Computed values

We ran PET-MAD-S 1.6 (machine-learned potential) on WC-type tungsten mononitride (uniaxial strain ε = +2.4% along [1-100]) and found that its E_strained − E_unstrained is 7.193 meV atom⁻¹ and its axial stress under uniaxial loading (tensile positive) is 9.125 GPa.